Calculated properties

WNbO4 in No. 65
functional: PBEsol
elastic Debye temperature: 574.0 K

AuPt3 in No. 221
functional: PBEsol
elastic Debye temperature: 237.5 K